| Formula | Symmetry | Case | Functional | Reflectance contrast between polarisations at 555 nm [points] |
|---|---|---|---|---|
| Cu3AlS4 | I-42m | - | r²SCAN | 0 |
| CaTm5MgS8 | P42/mmc | - | r²SCAN | 0 |
| PbCuOSe | I4/mmm | - | r²SCAN | 28 |
| Cs6InO3 | C2/m | wavelength: 555, thickness: 200 | r2SCAN+rVV10 | 2 |
| Ca6Ta7N14 | P-1 | - | r²SCAN | 9 |
| Cs2Cu5NiSe6 | P-4m2 | wavelength: 555, thickness: 200 | r²SCAN | 0 |
| Ge2AsO6 | P42/mnm | - | r²SCAN | 10 |
| Ac4SbS3 | I4/mmm | - | r²SCAN | 2 |